Calculations on InGaAl4Sb2As4 (Cm) with GAM (remark: doubtful: the gap is so narrow that the bands may be inverted) yield a mean electron effective mass of 0.03 m_e.